compound  case  functional  remark  lower bound on the transition state's imaginary frequency [cm-1]
low-cristobalite SiO2(101) with 4.9 OCH3 per square nanometre  etch step (*O)3Si(OCH3) + HCl(g) → (*O)2SiCl(OCH3) + *OH (HCl breaking the Si-O back bond), 1.63 nm² supercell  r2SCAN+rVV10  so low a frequency is only rough  44